DFT results

According to ωB97M-V/SMD//B3LYP-D4, the first transition structure for solution-phase hydrolysis by water of the Si–N linkage of SiF3–NHSiH3, a silicon nitride cluster model (6 further explicit waters, in pure water, associative path; at this point: Si-O forms and H transfer) (remark: the vibrations don't confirm a saddle) has a Wiberg bond order between the central Si and the leaving N of 0.87, a charge of the central Si in Knizia's intrinsic atomic orbital scheme of 2.07 e and an IAO charge on the leaving N of -1.22 e.